Calculated properties

[DFT (r2SCAN)] Mg3Si9B36C (space group R3m): mean phonon frequency ⟨ω⟩ for Mg atoms = 132 1/cm, mean phonon frequency ⟨ω⟩ for Si atoms = 383 1/cm, mean phonon frequency ⟨ω⟩ for B atoms = 699 1/cm, mean phonon frequency ⟨ω⟩ for C atoms = 789 1/cm
[DFT (r2SCAN)] SrBON (space group P21/c): mean phonon frequency ⟨ω⟩ for Sr atoms = 142 1/cm, mean phonon frequency ⟨ω⟩ for B atoms = 858 1/cm, mean phonon frequency ⟨ω⟩ for O atoms = 446 1/cm, mean phonon frequency ⟨ω⟩ for N atoms = 622 1/cm
[r²SCAN+rVV10] Ba2SrCaSe4 (space group P2/m): mean phonon frequency ⟨ω⟩ for Ba atoms = 91 1/cm, mean phonon frequency ⟨ω⟩ for Sr atoms = 118 1/cm, mean phonon frequency ⟨ω⟩ for Ca atoms = 152 1/cm, mean phonon frequency ⟨ω⟩ for Se atoms = 117 1/cm
[r²SCAN+rVV10] CsDyZnSe3 (space group Cmcm): mean phonon frequency ⟨ω⟩ for Cs atoms = 58 1/cm, mean phonon frequency ⟨ω⟩ for Dy atoms = 102 1/cm, mean phonon frequency ⟨ω⟩ for Zn atoms = 143 1/cm, mean phonon frequency ⟨ω⟩ for Se atoms = 140 1/cm
[DFT (r2SCAN)] Sr2SnSe3F2 (space group Pnma): mean phonon frequency ⟨ω⟩ for Sr atoms = 115 1/cm, mean phonon frequency ⟨ω⟩ for Sn atoms = 146 1/cm, mean phonon frequency ⟨ω⟩ for Se atoms = 132 1/cm, mean phonon frequency ⟨ω⟩ for F atoms = 222 1/cm
[DFT (r2SCAN)] ordered AgTe0.5S1.5 (space group Cc): mean phonon frequency ⟨ω⟩ for Ag atoms = 63 1/cm, mean phonon frequency ⟨ω⟩ for Te atoms = 125 1/cm, mean phonon frequency ⟨ω⟩ for S atoms = 218 1/cm
[r²SCAN+rVV10] vanadium(V) oxide (space group C2/m): mean phonon frequency ⟨ω⟩ for V atoms = 372 1/cm, mean phonon frequency ⟨ω⟩ for O atoms = 446 1/cm
[DFT (r2SCAN)] CaMgGeO4 (space group Pnma): mean phonon frequency ⟨ω⟩ for Ca atoms = 233 1/cm, mean phonon frequency ⟨ω⟩ for Mg atoms = 307 1/cm, mean phonon frequency ⟨ω⟩ for Ge atoms = 300 1/cm, mean phonon frequency ⟨ω⟩ for O atoms = 454 1/cm